The (101) surface of BaCaBi3 (space group Pnna) was studied in DFT (r2SCAN) (remark: on (101), N next to Ba and Ca, H to Bi and Ca), where its r²SCAN barrier height Eb for dissociative chemisorption of gaseous NH3 equals 0.51 eV, its dissociation barrier of adsorbed NH3 (r2SCAN) equals 1.40 eV and its ETS for NH3 dissociation in r2SCAN equals 0.507 eV.

Within DFT (r2SCAN), the (10-1) surface of ScRh16Pt7 (space group Cm) is found to have a surface energy γ of 2.41 J/m2.

tetragonal MgNb2Al4 (space group I4/mmm) was studied in DFT (r2SCAN), where its net magnetic moment μ equals 0.00 μB/atom.

Within evGW0, triclinic Sr7CaCr8O32 (space group P1) is found to have a calculated electronic band gap of 5.75 eV.

hexagonal InAlSe3 (space group P6_1) was studied in hybrid DFT (HSE06), where its calculated electronic band gap equals 2.62 eV.

Within DFT (r2SCAN), the tetragonal Sc4CoRu3(105) surface (space group I4/mmm) is found to have a surface energy γ of 1.98 J/m2.

Within DFT (r2SCAN), rhombohedral Hf2V2C3 (space group R-3m) is found to have a volumetric mass density of 9.84 g/cm3, an E_compound − E_competing phases of 132 meV/atom, a cohesive energy Ec of 7.16 eV atom⁻¹ and an electronic density of states at the Fermi level N(EF) of 0.37 per eV per atom.

CoMnO3 (space group R-3) was studied in DFT (r2SCAN), where its volume equals 9.5 A^3/atom.

orthorhombic trititanium pentoxide (Ti3O5) (space group Cmcm) was studied in DFT (r2SCAN), where its net magnetic moment μ equals 0.25 μB/atom.

Hf2Ta3Si4 (space group P41212) was studied in DFT (r2SCAN), where its bulk modulus B equals 195 GPa.

Within DFT (r2SCAN), hexagonal TlSc3N2 (space group P6_3/mmc) is found to have an area fraction of {0001} facets in the Wulff shape of 14 %.

Within HSE06+D3, Ga35BSe36 (space group P3m1) is found to have a volume of 23.4 A^3/atom.

the rhombohedral Na2Pb3S4(0001) surface (space group R-3m) was studied in HSE06, as a correction to r²SCAN+rVV10, where its HSE06 ionization potential of the most stable surface equals 2.91 eV and its HSE06 electron affinity equals 1.41 eV.

rhombohedral zinc tin arsenide (ZnSnAs2) (space group R3m) was studied in r²SCAN+rVV10, where its net magnetic moment μ equals 0.00 μB/atom.

orthorhombic lithium zinc silicate (Li2ZnSiO4) (space group Pmn2_1) was studied in hybrid DFT (HSE06), where its net magnetic moment μ equals 0.00 μB/atom.

Cu2ZnSnS4 (space group I-42m) was studied in DFT (r2SCAN), where its net magnetic moment μ equals 0.00 μB/atom.

V_{O}^{0} in monoclinic Ca2PtRhO6 (space group P2_1/c) (O-rich) was studied in DFT (r2SCAN), where its formation enthalpy equals 2.70 eV.

triclinic YZn15V16O48 (space group P1) was studied in r²SCAN+U, where its shear modulus μ equals 46 GPa and its Young's modulus E equals 125 GPa.

Within DFT (r2SCAN), orthorhombic LaNi4Pt (space group Cmmm) is found to have a minimum swap energy ΔE_swap over pairs of unlike atoms of 0.39 eV.

monoclinic KLaGeSe4 (space group P2_1) was studied in r²SCAN+rVV10, where its calculated electronic band gap equals 2.00 eV.

the tetragonal SnTe3(103) surface (space group P4/mmm) was studied in r²SCAN+rVV10, where its surface energy γ equals 0.33 J/m2.

Within r²SCAN+rVV10, rhombohedral Ca3Lu4O9 (space group R3) is found to have a ΔEf of -3.58 eV atom⁻¹.

tetragonal Ba2CoF6 (space group I4/mmm) was studied in r²SCAN+U, where its ΔEf equals -3.59 eV atom⁻¹.

Within DFT (r2SCAN), monoclinic Sc4HfN5 (space group C2/m) is found to have a net magnetic moment μ of 0.00 μB/atom.

Within DFT (r2SCAN), tetragonal Ni3Ir2 (space group I4/mmm) is found to have a ΔEf of 0.07 eV atom⁻¹.

monoclinic LiPr2NbO6 (space group P2_1/c) was studied in hybrid DFT (HSE06) (remark: 4f levels left out), where its calculated electronic band gap equals 5.03 eV.

InGa7Sb8 (space group F-43m) was studied in HSE06+D3, where its net magnetic moment μ equals 0.00 μB/atom.

Within DFT (r2SCAN), the (010) surface of Na2Te4O9 (space group P-1) is found to have a surface energy γ of 0.22 J/m2.

Within RPBE, the (0001) surface of Y2Zn16In (space group R3m) (remark: relaxed again to a volume 8% larger than its try's) is found to have a RPBE ΔE_ads(*C) of 2.43 eV.

monoclinic hexavanadium tridecaoxide (V6O13) (space group C2/m) was studied in hybrid DFT (HSE06) (remark: the magnetic order is undecided), where its highest magnetic moment on any atom equals 0.82 μB, its magnetic polarization J equals 0.22 T and its energetic preference for ferromagnetism over the lowest-lying alternative ordering equals 0.0 meV per magnetic atom.

Ta2NbRe (space group Fm-3m) was studied in DFT (r2SCAN), where its volumetric mass density equals 15.79 g/cm3, its E_compound − E_competing phases equals 26 meV/atom, its cohesive energy Ec equals 7.68 eV atom⁻¹ and its electronic density of states at the Fermi level N(EF) equals 0.76 per eV per atom.

monoclinic Ca2AuSi2 (space group C2/m) was studied in DFT (r2SCAN), where its volume equals 22.3 A^3/atom.